monoclinic Co7Ga3 [No. 12] by GGA-PBEsol => net spin moment 0.75 μB/atom
orthorhombic VSnS4 [No. 31], two-dimensional crystal, 1L by r2SCAN+D3(BJ) => net spin moment 0.17 μB/atom
tetragonal SrMn2C2 [No. 139], (100)-oriented surface, 7.1-Å-thick slab by r²SCAN => net spin moment 0.94 μB/atom
PdFe3CuNi2 [P1] by HISS => net spin moment 1.64 μB/atom
Mn4Rh4Co3IrSi4 [P-43m] by GGA-PBEsol => net spin moment 1.24 μB/atom
MnS2 [P-3m1], sheet, 2 layers by rVV10+SOC => net spin moment 0.98 μB/atom
1T-VS2 [No. 164] by rVV10 => net spin moment 0.19 μB/atom
ZrMnPt2, thin (100)-oriented layer, thickness ≈ 8 Å, Fe substituted for the outermost Mn by GGA-PBEsol => net spin moment 0.75 μB/atom
cubic NbRhSb [No. 216] by r²SCAN (remark: doubtful) => net spin moment 0.33 μB/atom
tetragonal SrCo2PAs [No. 107], (100)-oriented surface, 3.8-Å-thick slab by HSE06 (remark: doubtful) => net spin moment 0.67 μB/atom
rhombohedral CoNi2Cu [No. 166], (11-20)-oriented surface, 4.9-Å-thick slab by PBEsol+SOC => net spin moment 0.77 μB/atom
trigonal Mn2Ga2Sn [No. 164], (0001)-oriented surface, 9.9-Å-thick slab by optPBE-vdW => net spin moment 1.33 μB/atom
orthorhombic Fe4Co [No. 69] by HSEsol => net spin moment 2.64 μB/atom
PdNi5 [P-3m1], (10-10) surface, 6.6 Å film by GGA-PBEsol => net spin moment 0.65 μB/atom
monoclinic RbCaVI4Cl2 [No. 5] by GGA-PBEsol => net spin moment 0.22 μB/atom
rhombohedral CoPtNi3 [No. 160] by HSE06 => net spin moment 0.95 μB/atom